{"formula": "Mo3Al2Ge4", "sg": "C2", "xc": "DFT-r2SCAN", "unscreened plasma energy of free electrons [eV]": 2.43, "least unscreened plasma energy over polarisations [eV]": 2.07, "lowest plasmon [eV]": 20.12, "sunlight absorbed by an opaque piece [%]": 52, "daylight through a 10 nm film [%]": 20, "width of hyperbolic range [eV]": 0.00}
{"formula": "potassium tetrafluorocobaltate(II) (K2CoF4)", "sg": "C2/m", "xc": "r2SCAN+U", "elastic constant (C44) [GPa]": 17.1, "elastic constant (C55) [GPa]": 17.3, "elastic constant (C66) [GPa]": 37.2, "elastic constant (C15) [GPa]": 0.1, "elastic constant (C25) [GPa]": -0.1, "elastic constant (C35) [GPa]": -0.2}
{"formula": "Ca2(O2)Cl2", "sg": "C2/m", "xc": "r2SCAN+rVV10", "electron effective mass [m_e]": 1.30}
{"formula": "RbNa2AlF6", "sg": "P21/c", "xc": "DFT-r2SCAN", "distance to the next valence band [eV]": 0.00}
{"formula": "K2LaAtO6", "sg": "Fm-3m", "xc": "DFT-r2SCAN", "distance to the next valence band [eV]": 0.00}
{"formula": "cubic perovskite caesium calcium chloride", "xc": "DFT-HSE06", "calculated band gap [eV]": 6.85}
{"formula": "Mg2InVO6", "sg": "R3", "xc": "DFT-r2SCAN", "field gradient Vzz (In) [×10²¹ V/m²]": 12.8, "field gradient's asymmetry (In)": 0.00, "quadrupole coupling size (In) [MHz]": 239, "highest NQR line (In) [MHz]": 39.8, "field gradient Vzz (V) [×10²¹ V/m²]": 2.34, "field gradient's asymmetry (V)": 0.00}
{"formula": "NH4HCO3", "sg": "Pccn", "xc": "r2SCAN+SOC", "valence spin splitting [meV]": 0.00, "valence spin splitting coefficient α [eV Å]": 0.00, "conduction spin splitting [meV]": 0.00, "conduction spin splitting coefficient α [eV Å]": 0.00}
{"formula": "C2H6N2O", "sg": "P21/c", "xc": "r2SCAN+rVV10", "field gradient Vzz (O) [×10²¹ V/m²]": -12.0, "field gradient's asymmetry (O)": 0.97, "quadrupole coupling size (O) [MHz]": 7.46, "highest NQR line (O) [MHz]": 1.98}
{"formula": "Na2SrMg(PO4)2", "sg": "P21/c", "xc": "DFT-r2SCAN", "hole mass (at 8° from [101]) [m_e]": 8.9, "hole mass (along b) [m_e]": 11, "hole mass (at 13° from [10−1]) [m_e]": 12}
{"formula": "InCrF4", "sg": "C2/m", "xc": "r2SCAN+U+rVV10", "volume [Å³/atom]": 16.0}
{"formula": "Rh(SO4)F", "sg": "P-1", "xc": "DFT-r2SCAN", "distance to the next valence band [eV]": 0.05}
{"formula": "Cu3FeCmTi3O12", "sg": "R-3", "xc": "DFT-HSE06", "calculated band gap [eV]": 2.81}
{"formula": "La3IrNSe", "sg": "P21/m", "xc": "r2SCAN+rVV10", "shear modulus [GPa]": 24.0, "Young's modulus [GPa]": 62.0, "Poisson ratio": 0.29, "density [g/cm³]": 6.97, "hydrostatic bulk modulus [GPa]": 47.9, "universal anisotropy index": 0.45}
{"formula": "Ru4PtGa5", "sg": "P4/mmm", "xc": "DFT-r2SCAN", "mean Bader basin volume (Ru) [Å³]": 16.2, "mean Bader basin volume (Pt) [Å³]": 18.6, "mean Bader basin volume (Ga) [Å³]": 10.7}
{"formula": "Zr3Cu2Zn9", "sg": "Immm", "xc": "DFT-r2SCAN", "field gradient Vzz (Cu) [×10²¹ V/m²]": -1.63, "field gradient's asymmetry (Cu)": 0.19, "quadrupole coupling size (Cu) [MHz]": 8.66, "highest NQR line (Cu) [MHz]": 4.36}
{"formula": "Cd6FeO8", "sg": "I4/mmm", "xc": "r2SCAN+U", "formation energy [eV/atom]": -1.30}
{"formula": "Bi2W3O10(TeO3)2", "sg": "C2/c", "xc": "DFT-HSE06", "calculated least direct gap [eV]": 4.21, "calculated band gap with spin-orbit coupling [eV]": 3.95, "calculated least direct gap with spin-orbit coupling [eV]": 4.02}
{"formula": "CeCoGe3", "sg": "I4mm", "xc": "DFT-r2SCAN", "remark": "metallic, and in good metals electrons carry most of the heat", "bulk over shear modulus": 1.84, "longitudinal sound speed [km/s]": 4.80, "transverse sound speed [km/s]": 2.69, "mean sound speed [km/s]": 3.00, "Debye temperature [K]": 340, "minimum lattice thermal conductivity [W/(m K)]": 0.82}
{"formula": "La2RhAl7", "sg": "P-4m2", "xc": "DFT-r2SCAN", "unscreened plasma energy of free electrons [eV]": 2.80, "least unscreened plasma energy over polarisations [eV]": 2.03, "lowest plasmon [eV]": 13.84, "plasmonic quality −ε1/ε2 at 633 nm": 0.20, "sunlight absorbed by an opaque piece [%]": 39, "daylight through a 10 nm film [%]": 19}
{"formula": "La3Ni3Bi", "sg": "P63/m", "xc": "DFT-r2SCAN", "states at Fermi level with spin-orbit coupling [per eV per atom]": 0.47}
{"formula": "Sr2AgAu3Sn4", "sg": "P-4m2", "xc": "DFT-r2SCAN", "permittivity at 633 nm (ε1)": -3.8, "permittivity at 633 nm (ε2)": 10}
{"formula": "SbNS2Cl6", "sg": "Immm", "xc": "r2SCAN+rVV10", "gap slope with pressure [meV/GPa]": -169, "calculated gap slope with log volume [eV]": 2.54, "calculated least direct gap slope with log volume [eV]": 2.54, "hydrostatic bulk modulus [GPa]": 15.1}
{"formula": "Am2ReO5", "sg": "I4/m", "xc": "DFT-r2SCAN", "calculated band gap [eV]": 0.65}